We ran r²SCAN+SOC on N substituting for S (site 1 of 3) in a sheet of TaWS3Se (1 in 18) and found that its density of states within about 0.4 eV of the Fermi level is 0.417 states/eV per atom.